Simulation summary

Crystal, Symmetry, Case, Theory, Remark, Formation energy [eV]
Nb₂CN, "Imm2, no. 44", "neutral N vacancy (V_N), 32-atom cell, from the pure elements", r2SCAN, -, 3.61
ordered Ta₁.₅Nb₀.₅O₅, "Pm, no. 6", "neutral O vacancy (V_O) (site 8 of 10), 28-atom cell, from the pure elements", PBE, -, 5.75
rhombohedral GeSe, R3m, "neutral Se vacancy, 32-atom cell, Ge-rich", PBE, doubtful: it includes the strain energy of another functional's geometry, 1.35
BeZn₂S₃, "P3m1, no. 156", "neutral Zn vacancy (V_Zn) (site 1 of 2), 24-atom cell, from the pure elements", r2SCAN, -, 4.35